First-principles data

Task: estimate the HSE06 result for CuAu-ordered CuInS2 in P-4m2.
Answer: magnetic moment 0.00 μ_B/atom

Task: estimate the r2SCAN result for hexagonal Zn2W3O8 in P6_3mc.
Answer: magnetic moment 0.00 μ_B/atom

Task: estimate the r2SCAN result for tetragonal Ba2BiHgO6 in I4/m.
Answer: magnetic moment 0.00 μ_B/atom

Task: estimate the r2SCAN result for tetragonal Ge3As4 in I-42m.
Answer: magnetic moment 0.00 μ_B/atom

Task: estimate the r2SCAN+rVV10 result for trigonal ScZr3Te4 in P-3m1 (remark: the magnetic order is undecided).
Answer: magnetic moment 0.00 μ_B/atom

Task: estimate the HSE06 result for monoclinic BiBO3 in Cc.
Answer: magnetic moment 0.00 μ_B/atom

Q: What does r2SCAN give for triclinic Cu3NiSiS5 in P1?
A: The magnetic moment is 0.00 μ_B/atom.

Task: estimate the r2SCAN result for monoclinic InP4N6 in C2/m.
Answer: magnetic moment 0.00 μ_B/atom

Task: estimate the r2SCAN result for tetragonal CuNi6O12 in I4_1/amd.
Answer: magnetic moment 0.05 μ_B/atom

Task: estimate the r2SCAN result for cubic CoScTe in F-43m.
Answer: magnetic moment 0.00 μ_B/atom

Q: What does r2SCAN give for Ba7Bi8O24 in I-4?
A: The magnetic moment is 0.00 μ_B/atom.

Task: estimate the HSE06 result for cubic LiHfPtGa in F-43m.
Answer: magnetic moment 0.00 μ_B/atom